formula & system & theory & remark & result \\
\hline
gaseous VMe & name: methylvanadium & ωB97M-V//ωB97X-D3(BJ) & - & V 4s share of the orbital emptied by vertical ionization 70 %; V 3d share of the orbital emptied by vertical ionization 26 %; root-mean-square radius of the orbital emptied by vertical ionization 1.8 Å \\
gas-phase dissociative ionization e⁻ + AuMe(CO) → Au(CO) + CH3⁺ + 2 e⁻ & - & B2GP-PLYP-D3(BJ)//ωB97X-D3(BJ) & not checked against measurements & thermochemical threshold energy at 0 K 13.26 eV \\
Al(001)/P4mm-BaTiO$_{3}$(001)/Al(001) junction in short circuit & 17 cation planes thick, ending in BaO, fcc Al strained to fit the film, abrupt single-domain model & spin-polarized r2SCAN+rVV10 on geometries relaxed without spin & the same calculation in HSE06 missed its lab check; an electrode reconstructed; sensitive to spin; carriers spilled into the film in r2SCAN+rVV10, so barriers and fields reflect a pinned band edge, not the interface; rough, as the potential in the film isn't linear & electron barrier (interface that the polarization points away from) -0.40 eV; electron barrier (interface that the polarization points toward) -0.34 eV; hole barrier (interface that the polarization points away from) 2.58 eV; hole barrier (interface that the polarization points toward) 2.52 eV \\
thermal ALD of IrAl on Al/Ir-terminated IrAl(110) from Ir(Me-amd)(CO)2, then Al(CH3)3 & doses: 10 Pa for 2 s then 100 Pa for 10 s, with 5 s purges, Me-amd: N,N'-dimethylacetamidinate & a mean-field microkinetic model on RPBE//rev-vdW-DF2 (worse than guessing on published processes) & this model missed its lab check; growth from the precursor alone may be false; the precursor already loosens a ligand as it lands; the model has no sink for the precursor's carbon, so any that stays limits growth; no growth of IrAl, with solid C favoured; that may be false, as this functional puts deposition too far uphill; not yet steady & net Al growth per cycle (100 °C) 0.00 atoms/nm²; net Ir growth per cycle (100 °C) 0.012 atoms/nm²; net Al growth per cycle (400 °C) 0.00 atoms/nm²; net Ir growth per cycle (400 °C) 0.00 atoms/nm² \\
pair of neutral Cs and Pb atoms in vacuum & lowest-lying state found, central collision (b = 0), energy in the centre-of-mass frame & scalar-relativistic r2SCAN & not checked against measurements & distance of closest approach (at 300 eV) 1.063 Å; distance of closest approach (at 1000 eV) 0.795 Å; distance of closest approach (at 3000 eV) 0.581 Å \\
loss of the cyclic C(CH$_{2}$CH$_{2}$)CHCHCHCH ligand from adsorbed Mo(cyclo-C(CH$_{2}$CH$_{2}$)CHCHCHCH) to the Mo(110) surface, leaving Mo* & - & harmonic transition-state theory on r2SCAN+rVV10//rev-vdW-DF2 & the same calculation in rev-vdW-DF2 missed its lab check on barriers; the barrier may be far too high, as the path may not begin at the reactant's lowest pose; DFT didn't follow the whole path & log10 of the forward rate constant in s⁻¹ (200 °C) 1.4; log10 of the forward rate constant in s⁻¹ (300 °C) 3.5; log10 of the forward rate constant in s⁻¹ (400 °C) 4.9; log10 of the backward rate constant in s⁻¹ (300 °C, per site at unit coverages) 3.1 \\
surface reaction Si$_{2}$H$_{6}$_ad → SiH$_{3}$SiH$_{2}$_ad + H_ad on Si-terminated MoSi$_{2}$(112) (tetragonal phase) in the presence of 12.1 coadsorbed O per nm² & surface cell area 1.24 nm² & harmonic transition-state theory on rev-vdW-DF2 & this method missed its lab check on clean surfaces' barriers; the layer has a lower arrangement that the search missed; the surface itself rearranges; may include a further rebuilding of the surface & log10 of the reaction probability per collision from the gas (300 °C, if the layer doesn't block it) -8.1 \\
gas-phase dissociative ionization e⁻ + Nb(NEt2)2 → Nb(NEt2)⁺ (rearranged) + NEt2 + 2 e⁻ & - & B2GP-PLYP-D3(BJ)//ωB97X-D3(BJ) & not checked against measurements & thermochemical threshold energy at 0 K 9.42 eV \\
β-Si$_{3}$N$_{4}$(0001), surface coverage 6.0 NH$_{2}$ nm⁻² and 6.0 NH nm⁻² & reaction N-H* + SiH(NMe2)3 → N-Si(NMe2)3* + H2 (first ligand exchange), 1.50 nm² surface cell & rev-vdW-DF2//r2SCAN+rVV10 & not checked against measurements; includes a rearrangement after desorption & desorption energy of the gaseous product -0.56 eV \\
a free-standing (112) film of 8 cation layers cut from tetragonal (P42/nmc) Hf0.5Zr0.5O2 & indexed on a 3.6 × 3.6 × 5.2 Å cell, Hf and Zr in alternate planes, with 1 × (O replaced by 2 F) on each face per 37 Å² cell & r2SCAN+rVV10 & not checked against measurements; the film left that phase as it relaxed, and what it became depends on the search & mean bond length of F bound to 1 cation (at the surface) 1.91 Å; mean Bader charge of F bound to 1 cation (at the surface) -0.70 e; mean bond length of F bound to 2 cations (at the surface) 2.19 Å; mean Bader charge of F bound to 2 cations (at the surface) -0.78 e; mean bond length of O bound to 3 cations (at the surface) 2.10 Å; mean Bader charge of O bound to 3 cations (at the surface) -1.30 e \\
Ge(SiH$_{3}$)(OH)$_{2}$-SiH$_{3}$ + H$_{2}$O$_{2}$ reaction in water (Ge–Si bond oxidation, cluster model of SiGe) & 4 additional explicit water molecules, 1 M etchant, stepwise oxidation & LC-ωPBE-D3(BJ)/SMD//B3LYP-D4 & this method missed its lab check; ωB97M-V's barriers for Ge and SiGe are far above those from measured etch rates & Gibbs energy barrier at 25 °C (largest rise from the reactants or any minimum reached first) 123.0 kJ/mol; log10 of the Eyring rate per bond in s⁻¹ (25 °C, 1 mol/L of etchant) -8.8 \\
amorphous InGaZnO$_{4}$ generated with a cooling rate of 3 K/ps & Zn atom (bonded to 4 O at 1.95 to 2.06 Å), sample 5, generated by quenching, no defect introduced & HSE06 on r2SCAN geometries & such values missed their lab check; a learned potential made the glass; the sign means little, as η is near 1 & quadrupole coupling C_Q of ⁶⁷Zn 13.7 MHz \\